DFT results

Within PBEsol, monoclinic Co₂Sb₂TeS (space group P2₁) is found to have an alloy formation enthalpy from the P21/c parent compounds CoSbS and CoSbTe of 67.35 meV per atom.